Calculated properties

LAK on r2SCAN geometries predicts that an O atom (bonded to 1 In, 1 Ga and 1 Zn; to 1 In, 1 Ga and 2 Zn without the defect; 2.59 Å from the defect) at an O vacancy (charge +2; the missing O was bonded to 3 In and 1 Zn; nearest metals In at 2.2 Å, In at 2.4 Å, In at 2.8 Å, In at 3.3 Å and Zn at 3.5 Å) in low-density amorphous InGaZnO4 (5.53 g/cm³) (remark: such values missed their lab check; a learned potential made the glass; includes a lasting rearrangement of the glass) has a ¹⁷O quadrupolar coupling constant C_Q of 4.19 MHz.